DFT results

[HSE06] SrC2 (C2/m): lattice parameter a = 7.629 angstrom, lattice parameter b = 4.099 angstrom, c-axis length = 7.811 angstrom, ρ = 3.187 g/cm3, average nearest-neighbour interatomic distance = 1.751 angstrom, mean nearest-neighbour (NN) distance of strontium for a coordination number of 9 = 2.906 angstrom; vs expt.: SrC2 (I4/mmm): density 3.26 g/cm³ (X-ray density)
[r2SCAN] ordered Si₁.₅Sn₀.₅C (P3m1): lattice parameter a = 3.475 angstrom, c-axis length = 17.51 angstrom
[MACE-MPA-0 (machine-learned potential)] Mn₅FePt₂Ni₈ (P1̄): atomic volume = 12 Å³ per atom
[HSE06] BaCu₂HfSe₄ (I222): lattice parameter a = 6.480 angstrom, lattice parameter b = 7.895 angstrom, c-axis length = 8.603 angstrom, ρ = 5.726 g/cm3, average nearest-neighbour interatomic distance = 2.486 angstrom, minimum interatomic distance = 2.320 angstrom
[r2SCAN+rVV10] In4PAsSb2 (P3m1), (11-20) surface, 4.4 Å film: E_vac − E_CBM = 3.6 eV
[HSE06] ordered Al₀.₅Ga₀.₅ (R3̄m), neutral Hᵢ, -1.5% biaxial strain in the (0001) plane (cubic {111}), 32-atom supercell, Al-rich conditions (remark: doubtful: it includes the strain energy of another functional's geometry): formation energy E_f = 0.9 eV
[PBEsol+DMFT] K₃CrH₆(110) (Fm3̄m), thickness t = 8.9 Å: maximum PM-phase persistent d-shell moment = 3.318 μB, largest equal-time local magnetic moment of any d shell = 3.495 μB
[r2SCAN] VO2 (Cmcm): formation energy = -2.6 eV/atom; vs expt.: VO2 (α): formation enthalpy -2.467 eV/atom (298 K)
[r2SCAN] MgTiPd (P4/nmm), neutral Pd_Ti, 54-atom supercell, referenced to the pure elements (remark: doubtful): formation energy E_f = 0.5 eV
[HSE06] Cs₂OsCl₅Br(100) (I4mm), thickness t = 3.6 Å: E_vac − E_CBM = 4.4 eV
[MS-PBEl] LaScAl₂ (P4/mmm), Zn_Al, x_Zn = 25%: DOS within ~0.4 eV of E_F = 0.595 states/eV per atom
[r2SCAN+SOC] La₃CBi (Pm3̄m): atomic volume = 29 Å³ per atom